formula & space group & case & theory & remark & result \\
\hline
Ba$_{3}$SeTe$_{2}$ & P-6m2, No. 187 & - & MACE-MPA-0 (machine-learned potential) & - & bulk modulus 30 GPa \\
Mo3CrN4 & P2/m & +1% biaxial strain in the (001) plane & PBEsol & doubtful & volume 9.5 Å³ per atom \\
CsKPtF$_{6}$ & F-43m, No. 216 & - & PET-OMAD-S+D3(BJ) (machine-learned potential) & - & bulk modulus 20 GPa \\
InAlP2 & P-4m2 & on the lattice of InGaP2 & PBEsol & - & mean distance to the nearest neighbour 2.415 Å; mean distance from the Al site to its 4 nearest neighbours 2.379 Å \\